WOI$_{4}$(a) → WI$_{4}$(a) + O(a) on the Si-terminated (112) face of the tetragonal polymorph of WSi$_{2}$
functional: harmonic transition-state theory on r2SCAN+rVV10//rev-vdW-DF2
remark: the same calculation in rev-vdW-DF2 missed its lab check on barriers; the surface itself rearranges; only an estimate, as no saddle converged
log10 k$_{fwd}$ (s⁻¹) at 200 °C: 4.6
log10 k$_{fwd}$ (s⁻¹) at 300 °C: 6.0
log10 k$_{fwd}$ (s⁻¹) at 400 °C: 7.0
log10 of the site-normalized backward rate constant in s⁻¹ at unit coverages, 300 °C: 4.2
log10 of the reactive sticking coefficient at 300 °C: 0.0

CH$_{3}$N(CH$_{3}$)CH$_{2}$CH$_{2}$NCH$_{3}$* → CH$_{3}$N(CH$_{3}$)CH$_{2}$CH$_{2}$NCH$_{2}$* + H* on Ni/Si-terminated NiSi(111)
functional: harmonic transition-state theory on RPBE//rev-vdW-DF2
log10 k$_{fwd}$ (s⁻¹) at 200 °C: 3.7
log10 k$_{fwd}$ (s⁻¹) at 300 °C: 5.2
log10 k$_{fwd}$ (s⁻¹) at 400 °C: 6.3
log10 of the site-normalized backward rate constant in s⁻¹ at unit coverages, 300 °C: 4.7

the reaction Al(CH3)Cl* → AlCl* + CH3* on Al-terminated RuAl(100)
functional: harmonic transition-state theory on optB88-vdW//rev-vdW-DF2
remark: the same calculation in rev-vdW-DF2 missed its lab check on barriers
log10 k$_{fwd}$ (s⁻¹) at 200 °C: 6.3
log10 k$_{fwd}$ (s⁻¹) at 300 °C: 7.4
log10 k$_{fwd}$ (s⁻¹) at 400 °C: 8.2
log10 of the site-normalized backward rate constant in s⁻¹ at unit coverages, 300 °C: 9.5

the reaction TiBr2* → TiBr* + Br* on Al-terminated Al3Ti(110)
functional: harmonic transition-state theory on RPBE//rev-vdW-DF2
remark: the program warned about an electronic state
log10 k$_{fwd}$ (s⁻¹) at 200 °C: 6.6
log10 k$_{fwd}$ (s⁻¹) at 300 °C: 7.6
log10 k$_{fwd}$ (s⁻¹) at 400 °C: 8.3
log10 of the site-normalized backward rate constant in s⁻¹ at unit coverages, 300 °C: 10.8

the reaction cyclo[CH2CH2CH2CH2CH2]* → cyclo[CH2CH2CH2CH2CH]* + H* on Si-terminated NiSi2(111)
functional: harmonic transition-state theory on r2SCAN+rVV10//rev-vdW-DF2
remark: the same calculation in rev-vdW-DF2 missed its lab check on barriers
log10 k$_{fwd}$ (s⁻¹) at 200 °C: -1.3
log10 k$_{fwd}$ (s⁻¹) at 300 °C: 0.9
log10 k$_{fwd}$ (s⁻¹) at 400 °C: 2.5
log10 of the site-normalized backward rate constant in s⁻¹ at unit coverages, 300 °C: -4.2
log10 of the reactive sticking coefficient at 300 °C: -11.6

surface reaction SiCl$_{4}$* → SiCl$_{3}$* + Cl* on the Si-terminated MnP-type RhSi(011) surface (axes b < a < c)
functional: harmonic transition-state theory on optB88-vdW//rev-vdW-DF2
remark: the same calculation in rev-vdW-DF2 missed its lab check on barriers
log10 k$_{fwd}$ (s⁻¹) at 200 °C: 3.3
log10 k$_{fwd}$ (s⁻¹) at 300 °C: 4.9
log10 k$_{fwd}$ (s⁻¹) at 400 °C: 6.0
log10 of the site-normalized backward rate constant in s⁻¹ at unit coverages, 300 °C: -6.7
log10 of the reactive sticking coefficient at 300 °C: -6.3

the reaction CNH* → CN* + H* on Si-terminated tetragonal MoSi2(112)
functional: harmonic transition-state theory on rev-vdW-DF2
remark: this method missed its lab check on barriers
log10 k$_{fwd}$ (s⁻¹) at 200 °C: 3.4
log10 k$_{fwd}$ (s⁻¹) at 300 °C: 5.4
log10 k$_{fwd}$ (s⁻¹) at 400 °C: 6.7
log10 of the site-normalized backward rate constant in s⁻¹ at unit coverages, 300 °C: 1.2

the reaction CH3C* → CH3* + C* on Si-terminated Mo3Si(110)
functional: harmonic transition-state theory on rev-vdW-DF2
remark: this method missed its lab check on barriers
log10 k$_{fwd}$ (s⁻¹) at 200 °C: -5.6
log10 k$_{fwd}$ (s⁻¹) at 300 °C: -2.4
log10 k$_{fwd}$ (s⁻¹) at 400 °C: -0.1
log10 of the site-normalized backward rate constant in s⁻¹ at unit coverages, 300 °C: 3.2